Calculated properties

| formula | symmetry | system | method | remark | total magnetic moment per atom [Bohr magnetons per atom] |
|---|---|---|---|---|---|
| Cu3Au-type PtNi3(111) slab | - | thickness t = 6.3 Å | DFT-PBE | - | 0.68 |
| nickel gallium sulfide | P-3m1, trigonal | - | LDA (VWN)+U | not the ground state | 0.29 |